First-principles data

| Compound | Space group | Method | Result |
|---|---|---|---|
| Ca2Rh5Sn4 | Fmmm | r2SCAN meta-GGA | colour CIELAB (L*) 77; colour CIELAB (a*) 2; colour CIELAB (b*) 7; colour CIELAB (C*) 7 |
| Ca2AuBi | P4/mmm | HSE06 hybrid DFT | calculated band gap with spin-orbit coupling 0.00 eV |
| W3MoSe2S6 | P3m1 | r²SCAN+rVV10 | field gradient Vzz (Mo) -8.13 ×10²¹ V/m²; field gradient's asymmetry (Mo) 0.00; quadrupole coupling size (Mo) 4.33 MHz; highest NQR line (Mo) 1.30 MHz |
| NaSr2PuO6 | P21/c | r2SCAN meta-GGA | site moments (Pu) 1.15 μB |
| LaY2Ag | P4/mmm | r2SCAN meta-GGA | colour CIELAB (L*) 80; colour CIELAB (a*) 2; colour CIELAB (b*) 0.00; colour CIELAB (C*) 2 |
| ZrNbB3 | Cmcm | r2SCAN meta-GGA | shear modulus 222 GPa; Young's modulus 516 GPa; Poisson ratio 0.16; density 6.70 g/cm³; hydrostatic bulk modulus 256 GPa; universal anisotropy index 0.13 |
| Cs4ReO5 | I4 | r²SCAN+rVV10 | net magnetic moment 0.1 μB per atom |
| Y4NiAg | F-43m | r2SCAN meta-GGA | states at the Fermi level 0.82 per eV per atom |